Calculated properties

When a (10-10)-oriented surface of trigonal indium gallium aluminum nitride (InGa3Al2N6) (P31m, #157) (d_slab = 9.6 Å) is calculated with HSE06 hybrid DFT, the calculated electronic band gap is 3.13 eV.
We ran HSE06 hybrid DFT on the (110) monoclinic Si surface (P2_1/m, #11) (hydrogen-terminated film, 9.7 Å thick) and found that its calculated electronic band gap is 1.70 eV. Measurements on bulk Si (phase not stated) find a band gap of 1.1 eV (indirect, bulk).
When tetragonal Hf-Co-Pd compound Hf5Co4Pd (P4/mmm, #123) is calculated with vdW-DF2, the calculated electronic band gap is 0.00 eV.
When tetragonal barium gold aluminum germanide (BaAuAl2Ge) (I4mm, #107) is calculated with SOGGA, the calculated electronic band gap is 0.00 eV.
We ran rMS-RPBEl on a (10-10)-oriented surface of hexagonal lanthanum aluminum antimonide (La6AlSb2) (P-62m, #189) (d_slab = 14.7 Å) and found that its calculated electronic band gap is 0.00 eV.
We ran HSE06 hybrid DFT on monoclinic Ru-Ag-Ni compound Ru2AgNi3 (Pm, #6) and found that its calculated electronic band gap is 0.00 eV.
When the (100) surface of In2Ga2AlSb5 (I-4m2) (8.9 Å film) is calculated with HSE12s, the calculated electronic band gap is 1.15 eV.
When the (100) surface of SrScAs (I4/mmm) (8.7 Å film) is calculated with DFT (PBEsol), the calculated electronic band gap is 0.00 eV.